First-principles data

NbCo$_2$ (space group Fd$\bar{3}$m), +1% biaxial strain in the (111) plane, other dimensions held; DFT-PBEsol; density of states within about 0.2 eV of the Fermi level: 1.601 states/eV per atom; energy relative to the unstrained cell: 4.308 meV/atom; mean in-plane stress, positive in tension: 5.860 GPa
AgIn (space group R-3m); r2SCAN+rVV10; density of states within about 0.2 eV of the Fermi level: 0.311 states/eV per atom; mean Fermi velocity: 12.82 10⁵ m/s
LaCoInGa (space group Cmmm); rSCAN; density of states within about 0.2 eV of the Fermi level: 0.844 states/eV per atom
Cd2Mg2S3Te (space group Pmmm); DFT (r2SCAN); density of states within about 0.2 eV of the Fermi level: 0.056 states/eV per atom
zinc-blende Sn$_{0.5}$Ge$_{0.5}$; MS2 (remark: doubtful); density of states within about 0.2 eV of the Fermi level: 0.018 states/eV per atom
WAs$_2$ (space group C2/m), -2.4% biaxial strain in the (010) plane, other dimensions held; DFT-PBE; density of states within about 0.2 eV of the Fermi level: 0.381 states/eV per atom; mean in-plane stress, positive in tension: -10.72 GPa
NiAl$_9$ (space group P$\bar{6}$m2); DFT-PBEsol; density of states within about 0.2 eV of the Fermi level: 0.391 states/eV per atom
GeSiCSn (space group Pmm2), at 8 GPa; DFT (LDA); density of states within about 0.2 eV of the Fermi level: 0.246 states/eV per atom; mean Fermi velocity: 8.753 10⁵ m/s
YCu$_2$Er (space group Fm$\bar{3}$m); DFT-PBEsol; density of states within about 0.2 eV of the Fermi level: 1.643 states/eV per atom; mean Fermi velocity: 1.880 10⁵ m/s; spin polarisation near the Fermi level: -61.83 %; shear modulus (Hill average): 37.08 GPa; Young's modulus (Hill average): 95.02 GPa; elastic constant C11: 114.8 GPa
ordered PtNiGe$_{0.5}$Si$_{1.5}$ (space group Pm); optB88-vdW; density of states within about 0.2 eV of the Fermi level: 0.240 states/eV per atom
C54 TiSi$_2$ (space group Fddd), +0.5% biaxial strain in the (001) plane; DFT (r2SCAN); density of states within about 0.2 eV of the Fermi level: 0.343 states/eV per atom
TiMo (space group Cmme); DFT-PBE; density of states within about 0.2 eV of the Fermi level: 1.444 states/eV per atom
FeCo$_2$Ge (space group Fm$\bar{3}$m), on the lattice of FeCo2In; DFT-PBEsol (remark: doubtful); density of states within about 0.2 eV of the Fermi level: 0.533 states/eV per atom; spin polarisation near the Fermi level: -24.84 %
ZrSeTe (space group P$\bar{6}$m2), +2% uniaxial strain along [11-20], other dimensions held; PBE+D3(BJ) (remark: doubtful); density of states within about 0.2 eV of the Fermi level: 0.399 states/eV per atom
ordered SnSe$_{0.25}$Te$_{0.75}$ (space group P4/mmm), on the lattice of Ge4SeTe3; DFT (LDA); density of states within about 0.2 eV of the Fermi level: 0.121 states/eV per atom
Heusler YAu$_2$In (space group Fm$\bar{3}$m); vdW-DF-C09; density of states within about 0.2 eV of the Fermi level: 0.401 states/eV per atom; mean Fermi velocity: 8.504 10⁵ m/s
TaSiC$_2$ (space group P6$_3$mc); DFT (LDA); density of states within about 0.2 eV of the Fermi level: 0.346 states/eV per atom
Bi$_2$FeAlO$_6$ (space group P4/mmm), at 1.5 GPa; DFT-PBEsol; density of states within about 0.2 eV of the Fermi level: 0.302 states/eV per atom; spin polarisation near the Fermi level: -58.61 %
Nb (space group Im$\bar{3}$m); optB86b-vdW; density of states within about 0.2 eV of the Fermi level: 1.505 states/eV per atom; mean Fermi velocity: 5.644 10⁵ m/s; shear modulus (Hill average): 29.23 GPa; Young's modulus (Hill average): 83.18 GPa; elastic constant C11: 257.9 GPa; elastic constant C12: 140.9 GPa [experimental value: shear modulus 39 GPa (bcc), Young's modulus 105 GPa (bcc), C11 245 GPa (bcc), C12 134 GPa (cubic, single crystal, 298 K)]
Zn$_2$Pb (space group Fd$\bar{3}$m); DFT-PBE; density of states within about 0.2 eV of the Fermi level: 0.469 states/eV per atom
MoVN$_2$ (space group P$\bar{6}$m2); DFT-PBE; density of states within about 0.2 eV of the Fermi level: 0.418 states/eV per atom; mean Fermi velocity: 3.576 10⁵ m/s
rock-salt TiN (space group Fm$\bar{3}$m); WC; density of states within about 0.2 eV of the Fermi level: 0.404 states/eV per atom; mean Fermi velocity: 7.307 10⁵ m/s
NaMgNdHg (space group F$\bar{4}$3m), +2% uniaxial strain along [001]; DFT-PBE (remark: not the ground state); density of states within about 0.2 eV of the Fermi level: 4.745 states/eV per atom; mean Fermi velocity: 0.639 10⁵ m/s; spin polarisation near the Fermi level: 79.37 %; largest spin moment on one atom: 3.483 μB
GeGa$_2$Te$_4$ (space group R3m), +1.6% biaxial strain in the (0001) plane, other dimensions held; rev-vdW-DF2 (remark: doubtful); density of states within about 0.2 eV of the Fermi level: 0.278 states/eV per atom
ScZrRu$_3$Ni$_3$ (space group P$\bar{4}$m2); DFT (r2SCAN); density of states within about 0.2 eV of the Fermi level: 0.923 states/eV per atom
TiMoS$_4$, sheet; DFT (LDA); density of states within about 0.2 eV of the Fermi level: 0.548 states/eV per atom
In2GaAlSb4 (space group P3m1), -2.4% biaxial strain in the (11-20) plane; DFT-PBE; density of states within about 0.2 eV of the Fermi level: 0.026 states/eV per atom; energy relative to the unstrained cell: 10.24 meV/atom; mean in-plane stress, positive in tension: -2.061 GPa
Ti$_2$Nb$_2$VN$_5$ (space group R3m); DFT-PBEsol; density of states within about 0.2 eV of the Fermi level: 0.463 states/eV per atom
MgAg$_4$Sn (space group F$\bar{4}$3m); DFT-PBE (remark: doubtful); density of states within about 0.2 eV of the Fermi level: 0.184 states/eV per atom
NbTa2O6 (space group P-3m1); revPBE; density of states within about 0.2 eV of the Fermi level: 0.553 states/eV per atom
ScTaGa$_2$ (space group Pmm2); DFT-PBE; density of states within about 0.2 eV of the Fermi level: 0.698 states/eV per atom; mean Fermi velocity: 3.097 10⁵ m/s
CoSi$_2$ (space group I4/mmm); DFT (r2SCAN); density of states within about 0.2 eV of the Fermi level: 0.286 states/eV per atom; mean Fermi velocity: 6.877 10⁵ m/s